We ran hybrid DFT (HSE06) on a carbon–carbon defect pair (CN–CN) in wurtzite aluminum nitride in P6_3mc, No. 186 (charge +1, spin 1/2, about Cs symmetry, nucleus: Al with 3 N at 1.86 to 1.91 Å and 1 C at 2.16 Å, 2.16 Å from the atom with the most spin, mean of 2 alike) (remark: this charge is never the stable one) and found that its aluminum-27 nuclear quadrupole coupling eQV_zz/h is 8.18 MHz, its nuclear quadrupole coupling asymmetry η is 0.73, its ∫(ρ↑ − ρ↓) dV over the atom's Voronoi cell is 0.055 electrons, its Ns↑ − Ns↓ in the atom's PAW sphere is 0.008 electrons, its p-orbital spin population in the atom's PAW sphere is 0.020 electrons and its d-orbital spin population in the atom's PAW sphere is 0.006 electrons.